Calculated properties

| compound | space group | method | theoretical bandgap [eV] |
|---|---|---|---|
| GeO | P212121 | HSE06 | 1.64 |
| Rb3Pb2US6 | C2/m | HSE06 | 2.24 |
| AgCuF3 | P21/c | r²SCAN+U | 1.86 |
| Na3Cr3SiSe8 | R-3m | HSE06 | 1.27 |